crystal & theory & remark & result \\
\hline
a single Pd adatom at an A step (with a square microfacet) of Ir(111) & transition-state theory on r²SCAN+rVV10 & this method missed its lab check on barriers & rate per path of hopping on the terrace (25 °C) 6e+08 s⁻¹; rate per path of hopping on the terrace (100 °C) 3e+09 s⁻¹; rate per path of hopping on the terrace (250 °C) 1.9e+10 s⁻¹; rate per path of hopping on the terrace (400 °C) 5.4e+10 s⁻¹ \\
lone Cr adatom at a step of Au(100) whose edge runs along a close-packed row & transition-state theory on r²SCAN+rVV10 & this method missed its lab check on barriers & rate per path of hopping on the terrace (25 °C) 11 s⁻¹; rate per path of hopping on the terrace (100 °C) 2300 s⁻¹; rate per path of hopping on the terrace (250 °C) 1e+06 s⁻¹; rate per path of hopping on the terrace (400 °C) 3e+07 s⁻¹ \\
isolated Mn adatom at the B-type step (triangular microfacet) on Mg(0001) & transition-state theory on RPBE with r²SCAN+rVV10's prefactor & the same calculation in r2SCAN+rVV10 missed its lab check on barriers; only a scale, as the barrier is under 3 kT & rate per path of hopping on the terrace (25 °C) 6.5e+11 s⁻¹; rate per path of hopping on the terrace (100 °C) 7.1e+11 s⁻¹; rate per path of hopping on the terrace (250 °C) 7.9e+11 s⁻¹; rate per path of hopping on the terrace (400 °C) 8.4e+11 s⁻¹ \\
lone Ag adatom at a step of Ni(100) whose edge runs along a close-packed row & transition-state theory on r²SCAN+rVV10 with RPBE's prefactor & this method missed its lab check on barriers & rate per path of hopping on the terrace (25 °C) 230000 s⁻¹; rate per path of hopping on the terrace (100 °C) 5.6e+06 s⁻¹; rate per path of hopping on the terrace (250 °C) 2.2e+08 s⁻¹; rate per path of hopping on the terrace (400 °C) 1.6e+09 s⁻¹ \\
a single Cu adatom at an A step (with a square microfacet) of Ag(111) & transition-state theory on PBEsol with r²SCAN+rVV10's prefactor & the same calculation in r2SCAN+rVV10 missed its lab check on barriers & rate per path of hopping on the terrace (25 °C) 6.1e+10 s⁻¹ \\
a single Cu adatom at a B step (with a triangular microfacet) of Zr(0001) & transition-state theory on r²SCAN+rVV10 with PBEsol's prefactor & this method missed its lab check on barriers; the slab's magnetism may be an artefact & rate per path of hopping on the terrace (25 °C) 6.1e+10 s⁻¹ \\
isolated Co adatom at the B-type step (triangular microfacet) on Zn(0001) & transition-state theory on PBEsol & the same calculation in r2SCAN+rVV10 missed its lab check on barriers; the adatom is metastable, as it's lower once it enters or rearranges the surface; probably depends on the cell's size; the prefactor is assumed, and may be tenfold off & rate per path of hopping on the terrace (25 °C) 1.3e+06 s⁻¹; rate per path of hopping on the terrace (100 °C) 3.6e+07 s⁻¹; rate per path of hopping on the terrace (250 °C) 1.7e+09 s⁻¹; rate per path of hopping on the terrace (400 °C) 1.5e+10 s⁻¹ \\
lone Zr adatom at a step of Mo(110) whose edge runs along a close-packed row & transition-state theory on RPBE with r²SCAN+rVV10's prefactor & the same calculation in r2SCAN+rVV10 missed its lab check on barriers & rate per path of hopping on the terrace (25 °C) 4.8e+07 s⁻¹; rate per path of hopping on the terrace (100 °C) 3.9e+08 s⁻¹; rate per path of hopping on the terrace (250 °C) 4.3e+09 s⁻¹; rate per path of hopping on the terrace (400 °C) 1.6e+10 s⁻¹ \\
a single Sb adatom at a close-packed step of V(110) & transition-state theory on RPBE with PBEsol's prefactor & the same calculation in r2SCAN+rVV10 missed its lab check on barriers & rate per path of hopping on the terrace (25 °C) 3.6e+09 s⁻¹; rate per path of hopping on the terrace (100 °C) 1.2e+10 s⁻¹; rate per path of hopping on the terrace (250 °C) 4.8e+10 s⁻¹ \\
isolated Zn adatom at the B-type step (triangular microfacet) on Cu(111) & transition-state theory on PBEsol with r²SCAN+rVV10's prefactor & the same calculation in r2SCAN+rVV10 missed its lab check on barriers; only a scale, as the barrier is under 3 kT & rate per path of hopping on the terrace (25 °C) 2e+11 s⁻¹; rate per path of hopping on the terrace (100 °C) 3.1e+11 s⁻¹; rate per path of hopping on the terrace (250 °C) 4.9e+11 s⁻¹; rate per path of hopping on the terrace (400 °C) 6.4e+11 s⁻¹ \\
isolated Hf adatom at the B-type step (triangular microfacet) on Ti(0001) & transition-state theory on RPBE with PBEsol's prefactor & the same calculation in r2SCAN+rVV10 missed its lab check on barriers; the adatom is metastable, as it's lower once it enters or rearranges the surface; the prefactor is assumed, and may be tenfold off; only a scale, as the barrier is under 3 kT & rate per path of hopping on the terrace (25 °C) 7.6e+11 s⁻¹; rate per path of hopping on the terrace (100 °C) 8.8e+11 s⁻¹; rate per path of hopping on the terrace (250 °C) 1e+12 s⁻¹; rate per path of hopping on the terrace (400 °C) 1.1e+12 s⁻¹ \\
isolated Cu adatom at the B-type step (triangular microfacet) on Os(0001) & transition-state theory on r²SCAN+rVV10 & this method missed its lab check on barriers & rate per path of hopping on the terrace (25 °C) 3e+09 s⁻¹; rate per path of hopping on the terrace (100 °C) 1.1e+10 s⁻¹; rate per path of hopping on the terrace (250 °C) 5.2e+10 s⁻¹ \\
isolated Sn adatom on Ru(0001) at an A step (square microfacet) & transition-state theory on r²SCAN+rVV10 with PBEsol's prefactor & this method missed its lab check on barriers; the slab's magnetism may be an artefact; only a scale, as the barrier is under 3 kT & rate per path of hopping on the terrace (400 °C) 1.3e+11 s⁻¹ \\
isolated Au adatom at the B-type step (triangular microfacet) on Re(0001) & transition-state theory on r²SCAN+rVV10 & this method missed its lab check on barriers & rate per path of hopping on the terrace (25 °C) 9.4e+08 s⁻¹; rate per path of hopping on the terrace (100 °C) 4e+09 s⁻¹; rate per path of hopping on the terrace (250 °C) 2.1e+10 s⁻¹; rate per path of hopping on the terrace (400 °C) 5.4e+10 s⁻¹ \\
a single In adatom at a B step (with a triangular microfacet) of Pd(111) & transition-state theory on RPBE with PBEsol's prefactor & the same calculation in r2SCAN+rVV10 missed its lab check on barriers; the slab's magnetism may be an artefact; only a scale, as the barrier is under 3 kT & rate per path of hopping on the terrace (100 °C) 1.2e+11 s⁻¹; rate per path of hopping on the terrace (250 °C) 2.4e+11 s⁻¹; rate per path of hopping on the terrace (400 °C) 3.5e+11 s⁻¹ \\
single Al adatom at an Ag-substituted B-type step of Al(111), with every second edge atom replaced by Ag & transition-state theory on PBEsol with r²SCAN+rVV10's prefactor & the same calculation in r2SCAN+rVV10 missed its lab check on barriers; the adatom is metastable, as it's lower once it enters or rearranges the surface; the added element's arrangement is assumed; only a scale, as the barrier is under 3 kT & rate per path of hopping on the terrace (250 °C) 1.1e+11 s⁻¹; rate per path of hopping on the terrace (400 °C) 2.2e+11 s⁻¹ \\
a single Zr adatom at a close-packed step of Ta(110) & transition-state theory on PBEsol & the same calculation in r2SCAN+rVV10 missed its lab check on barriers & rate per path of hopping on the terrace (25 °C) 9.9e+07 s⁻¹; rate per path of hopping on the terrace (100 °C) 7e+08 s⁻¹; rate per path of hopping on the terrace (250 °C) 6.5e+09 s⁻¹; rate per path of hopping on the terrace (400 °C) 2.2e+10 s⁻¹ \\
isolated Pd adatom at the B-type step (triangular microfacet) on Pt(111) & transition-state theory on r²SCAN+rVV10 with PBEsol's prefactor & this method missed its lab check on barriers; the slab's magnetism may be an artefact & rate per path of hopping on the terrace (25 °C) 5.2e+08 s⁻¹; rate per path of hopping on the terrace (100 °C) 2.8e+09 s⁻¹; rate per path of hopping on the terrace (250 °C) 1.8e+10 s⁻¹; rate per path of hopping on the terrace (400 °C) 5.3e+10 s⁻¹ \\